Ge3Si (P2/m)
functional: PET-OMat-S (machine-learned potential)
energy of formation: 0.02 eV/atom

AlBaSiH (P3m1), +1% biaxial strain in the (10-10) plane
functional: PET-OMAD-S+D3(BJ) (machine-learned potential)
volume: 19.8 Å³/atom